SrAl2Sb2 (space group R-3m), at 300 K by r²SCAN+rVV10 -> frequency at 50% cumulative lattice thermal conductivity for 100 nm grains 75 cm⁻¹, frequency at 90% cumulative lattice thermal conductivity for 100 nm grains 112 cm⁻¹
Na2GeTeO6 (space group P-31c), at 300 K by r2SCAN -> frequency at 50% cumulative lattice thermal conductivity for 100 nm grains 95 cm⁻¹, frequency at 90% cumulative lattice thermal conductivity for 100 nm grains 239 cm⁻¹
Mg2CoCr3S8 (space group R-3m), at 600 K by r2SCAN -> frequency at 50% cumulative lattice thermal conductivity for 100 nm grains 87 cm⁻¹, frequency at 90% cumulative lattice thermal conductivity for 100 nm grains 210 cm⁻¹
KLiTe (space group P4/nmm), at 300 K by r²SCAN+rVV10 -> frequency at 50% cumulative lattice thermal conductivity for 100 nm grains 55 cm⁻¹, frequency at 90% cumulative lattice thermal conductivity for 100 nm grains 94 cm⁻¹
Ba3Y2Cu2PtO10 (space group C2/m), at 600 K by r2SCAN -> frequency at 50% cumulative lattice thermal conductivity for 100 nm grains 63 cm⁻¹, frequency at 90% cumulative lattice thermal conductivity for 100 nm grains 315 cm⁻¹
Li3RuO4 (space group P2/c), at 300 K by r2SCAN -> frequency at 50% cumulative lattice thermal conductivity for 100 nm grains 91 cm⁻¹, frequency at 90% cumulative lattice thermal conductivity for 100 nm grains 387 cm⁻¹
LaSc3S6 (space group P21/m), at 300 K by r2SCAN -> frequency at 50% cumulative lattice thermal conductivity for 100 nm grains 78 cm⁻¹, frequency at 90% cumulative lattice thermal conductivity for 100 nm grains 189 cm⁻¹
rhombohedral BiI3 (space group R-3), at 300 K by r²SCAN+rVV10 -> frequency at 50% cumulative lattice thermal conductivity for 100 nm grains 22 cm⁻¹, frequency at 90% cumulative lattice thermal conductivity for 100 nm grains 55 cm⁻¹